Simulation summary

compound  space group  system  functional  remark  result
HfTiMnNi  P4mm  -  vdW-DF-cx  -  computed E_gap 0.0 eV
LiYSTe  #156  -  r²SCAN  -  CBM effective mass 0.89 m_0
Zr3N2  R-3m  -  GGA-PBEsol  -  computed E_gap 0.0 eV
ScZrCoZn  P4mm  +4.5% shear strain between [001] and [100]  GGA-PBEsol  without LO-TO splitting  ω_max(Γ) 237 cm-1
Al3P2As  #156  -  PBEsol on HSE06 bands + spin-orbit coupling  -  direction-averaged μe at 300 K 523.7 cm² V⁻¹ s⁻¹; in-plane (basal) electron mobility at 300 K 527.3 cm² V⁻¹ s⁻¹; electron mobility along the c axis at 300 K 516.3 cm² V⁻¹ s⁻¹; average electron mobility μe parallel to the strain plane at 300 K 527.3 cm² V⁻¹ s⁻¹; μn (300 K, normal to strain plane) 516.3 cm² V⁻¹ s⁻¹; p-type carrier mobility at 300 K (orientational average) 156.5 cm² V⁻¹ s⁻¹
Ag4Al3  #71  -  vdW-DF-cx  -  electronic DOS in a window of about ±0.2 eV centered on the Fermi energy 0.266 states/eV per atom
ZnGeS2  #160  -  r²SCAN+rVV10  -  mass per unit volume 4.032 g/cm3; mean distance to the closest neighbouring atom 2.377 angstrom; a-axis lattice constant 3.744 angstrom; c-axis lattice parameter 20.57 angstrom; mean first-shell distance at the S site 2.405 angstrom
Co2Ni2AsP  #74  -  vdW-DF2  -  volume 13 Å³ per atom